Calculated properties

[r²SCAN+rVV10, harmonic] orthorhombic CuAgSb₂Te₂S₂ (#36): frequency of the lowest-lying optic mode at the Brillouin-zone centre (r²SCAN, imaginary taken as negative) = 25 cm-1, highest zone-centre mode frequency from r²SCAN, neglecting LO–TO splitting = 321 cm-1, min. cell-doubling phonon freq. (r2SCAN, imaginary as negative) = 12 cm-1, largest imaginary phonon frequency (r2SCAN, given as negative, 0 if none) = 0 cm-1, highest frequency in the r²SCAN phonon dispersion = 333 cm-1, average phonon frequency ⟨ω⟩ calculated with r2SCAN = 130 cm-1
[r²SCAN, harmonic] V12Cu3Ga4AlN4 (R3): frequency of the lowest-lying optic mode at the Brillouin-zone centre (r²SCAN, imaginary taken as negative) = 132 cm-1, highest zone-centre mode frequency from r²SCAN, neglecting LO–TO splitting = 636 cm-1, min. cell-doubling phonon freq. (r2SCAN, imaginary as negative) = 101 cm-1, largest imaginary phonon frequency (r2SCAN, given as negative, 0 if none) = 0 cm-1, highest frequency in the r²SCAN phonon dispersion = 636 cm-1, average phonon frequency ⟨ω⟩ calculated with r2SCAN = 296 cm-1
[r²SCAN, harmonic] monoclinic CaB₂O₄ (#14): frequency of the lowest-lying optic mode at the Brillouin-zone centre (r²SCAN, imaginary taken as negative) = 82 cm-1, highest zone-centre mode frequency from r²SCAN, neglecting LO–TO splitting = 1157 cm-1, min. cell-doubling phonon freq. (r2SCAN, imaginary as negative) = 79 cm-1, largest imaginary phonon frequency (r2SCAN, given as negative, 0 if none) = 0 cm-1, highest frequency in the r²SCAN phonon dispersion = 1184 cm-1, average phonon frequency ⟨ω⟩ calculated with r2SCAN = 592 cm-1
[r²SCAN, harmonic] MgCo2Be8Si (P-4m2): frequency of the lowest-lying optic mode at the Brillouin-zone centre (r²SCAN, imaginary taken as negative) = 186 cm-1, highest zone-centre mode frequency from r²SCAN, neglecting LO–TO splitting = 898 cm-1, min. cell-doubling phonon freq. (r2SCAN, imaginary as negative) = 142 cm-1, largest imaginary phonon frequency (r2SCAN, given as negative, 0 if none) = 0 cm-1, highest frequency in the r²SCAN phonon dispersion = 898 cm-1, average phonon frequency ⟨ω⟩ calculated with r2SCAN = 459 cm-1
[r²SCAN, harmonic] orthorhombic Nb₂N₃ (#62): frequency of the lowest-lying optic mode at the Brillouin-zone centre (r²SCAN, imaginary taken as negative) = 114 cm-1, highest zone-centre mode frequency from r²SCAN, neglecting LO–TO splitting = 770 cm-1, min. cell-doubling phonon freq. (r2SCAN, imaginary as negative) = -80 cm-1, largest imaginary phonon frequency (r2SCAN, given as negative, 0 if none) = -80 cm-1, highest frequency in the r²SCAN phonon dispersion = 770 cm-1
[r²SCAN, harmonic] orthorhombic TlCo₂Lu (#51): frequency of the lowest-lying optic mode at the Brillouin-zone centre (r²SCAN, imaginary taken as negative) = -75 cm-1, highest zone-centre mode frequency from r²SCAN, neglecting LO–TO splitting = 285 cm-1, min. cell-doubling phonon freq. (r2SCAN, imaginary as negative) = -76 cm-1, largest imaginary phonon frequency (r2SCAN, given as negative, 0 if none) = -76 cm-1, highest frequency in the r²SCAN phonon dispersion = 291 cm-1
[r²SCAN, harmonic] cubic HfSc₃H₈ (#221): frequency of the lowest-lying optic mode at the Brillouin-zone centre (r²SCAN, imaginary taken as negative) = 175 cm-1, highest zone-centre mode frequency from r²SCAN, neglecting LO–TO splitting = 1379 cm-1, min. cell-doubling phonon freq. (r2SCAN, imaginary as negative) = 106 cm-1, largest imaginary phonon frequency (r2SCAN, given as negative, 0 if none) = 0 cm-1, highest frequency in the r²SCAN phonon dispersion = 1384 cm-1, average phonon frequency ⟨ω⟩ calculated with r2SCAN = 837 cm-1
[r²SCAN+rVV10, harmonic] Tm5OsTe4 (I4/m): frequency of the lowest-lying optic mode at the Brillouin-zone centre (r²SCAN, imaginary taken as negative) = 27 cm-1, highest zone-centre mode frequency from r²SCAN, neglecting LO–TO splitting = 167 cm-1, min. cell-doubling phonon freq. (r2SCAN, imaginary as negative) = -34 cm-1, largest imaginary phonon frequency (r2SCAN, given as negative, 0 if none) = -34 cm-1, highest frequency in the r²SCAN phonon dispersion = 176 cm-1
[r²SCAN, harmonic] triclinic B₂S₃ (#1): frequency of the lowest-lying optic mode at the Brillouin-zone centre (r²SCAN, imaginary taken as negative) = 18 cm-1, highest zone-centre mode frequency from r²SCAN, neglecting LO–TO splitting = 1026 cm-1, min. cell-doubling phonon freq. (r2SCAN, imaginary as negative) = 3 cm-1, largest imaginary phonon frequency (r2SCAN, given as negative, 0 if none) = 0 cm-1, highest frequency in the r²SCAN phonon dispersion = 1032 cm-1, average phonon frequency ⟨ω⟩ calculated with r2SCAN = 426 cm-1
[r²SCAN, harmonic] tetragonal AlFe₄GeSi₄ (#123): frequency of the lowest-lying optic mode at the Brillouin-zone centre (r²SCAN, imaginary taken as negative) = 54 cm-1, highest zone-centre mode frequency from r²SCAN, neglecting LO–TO splitting = 502 cm-1, min. cell-doubling phonon freq. (r2SCAN, imaginary as negative) = -71 cm-1, largest imaginary phonon frequency (r2SCAN, given as negative, 0 if none) = -71 cm-1, highest frequency in the r²SCAN phonon dispersion = 502 cm-1
[r²SCAN, harmonic] cubic AuScSi (#216): frequency of the lowest-lying optic mode at the Brillouin-zone centre (r²SCAN, imaginary taken as negative) = 216 cm-1, highest zone-centre mode frequency from r²SCAN, neglecting LO–TO splitting = 267 cm-1, min. cell-doubling phonon freq. (r2SCAN, imaginary as negative) = 68 cm-1, largest imaginary phonon frequency (r2SCAN, given as negative, 0 if none) = 0 cm-1, highest frequency in the r²SCAN phonon dispersion = 319 cm-1, average phonon frequency ⟨ω⟩ calculated with r2SCAN = 200 cm-1
[r²SCAN, harmonic] cubic SnCo₈Fe₇ (#221): frequency of the lowest-lying optic mode at the Brillouin-zone centre (r²SCAN, imaginary taken as negative) = 145 cm-1, highest zone-centre mode frequency from r²SCAN, neglecting LO–TO splitting = 318 cm-1, min. cell-doubling phonon freq. (r2SCAN, imaginary as negative) = 108 cm-1, largest imaginary phonon frequency (r2SCAN, given as negative, 0 if none) = 0 cm-1, highest frequency in the r²SCAN phonon dispersion = 319 cm-1, average phonon frequency ⟨ω⟩ calculated with r2SCAN = 220 cm-1